Simulation summary

According to PET-OMat-S+D3(BJ) (machine-learned potential), SrTe₂ [Pa3̄, no. 205] has a bulk elastic modulus of 26 GPa.
At the DFT-PBE level, Co₂NiSi₆ [I4/mmm, no. 139] (biaxially strained by +1.6% in the (110) plane, cell otherwise fixed) shows an electronic DOS in a window of about ±0.2 eV centered on the Fermi energy of 0.282 states/eV per atom, a strain-induced change in total energy of 7.224 meV/atom and an average in-plane normal stress (+ tensile, − compressive) of 5.470 GPa.